| compound | space group | functional | remark | E_f [eV per atom] | expt. |
|---|---|---|---|---|---|
| As1 Cu3 Se4 | P-43m | SevenNet-0 (machine-learned potential) | - | -0.15 | As1 Cu3 Se4 (I-42m): formation enthalpy -157.2 kJ/mol (298 K, EMF) |
| Ga1 Ir1 Zr4 | I422 | r2SCAN+SOC | - | -0.60 | - |
| Ni2 Ti13 | P-1 | PET-OMat-S (machine-learned potential) | - | -0.08 | - |
| Cd1 Hg2 Se1 Te2 | Imm2 | PBEsol | - | -0.25 | - |
| Ca1 Cu2 Ge2 Y1 | P-3m1 | WC | doubtful: it includes the strain energy of another functional's geometry | -0.59 | - |
| As1 Na1 Pb2 Rb1 Sb1 | Cm | HSE06 | - | -0.32 | - |
| Se1 Ti2 | C2/m | r2SCAN | - | -0.90 | - |
| Al5 Mg1 Sc4 | P4/mmm | r2SCAN | - | -0.38 | - |
| S5 Se1 Sn2 Zr1 | Cm | rVV10 | - | -0.80 | - |
| Ge3 Te4 | C2/m | MS2 | doubtful: it includes the strain energy of another functional's geometry | -0.03 | - |
| In2GaSb3 | C2/m | r2SCAN | doubtful: it relaxed to a cell whose proportions differ from the given one's by over 8% | -0.01 | - |
| Hf1 Ni2 Ti1 | R-3m | LDA | doubtful: it includes the strain energy of another functional's geometry | -0.40 | - |
| Br2 Cl4 Cs2 Hf1 | C2/m | r2SCAN | - | -2.23 | - |
| Ti4Ni2P3 | Amm2 | HSE06 | doubtful: it includes the strain energy of another functional's geometry | -1.18 | - |
| PdNi5Te3Se5 | Cm | mBEEF | doubtful: it includes the strain energy of another functional's geometry | -0.27 | - |
| Ba1 La2 Mg1 O5 | Immm | WC | - | -3.31 | - |